[r2SCAN+SOC] Sr3ZnO4 (Cmmm), free carriers (electrons): highest power factor over relaxation time (300 K) = 2.4 ×10¹⁰ W/(m K² s), highest power factor over relaxation time (600 K) = 6.6 ×10¹⁰ W/(m K² s), highest power factor over relaxation time (900 K) = 12 ×10¹⁰ W/(m K² s)